crystal; symmetry; method; second-order elastic constant C11 [GPa]; second-order elastic constant C12 [GPa]; second-order elastic constant C13 [GPa]; second-order elastic constant C22 [GPa]; second-order elastic constant C23 [GPa]; second-order elastic constant C33 [GPa]
Pd3Ag2Zn; #65; r²SCAN; 219; 71.3; 137; 220; 135; 153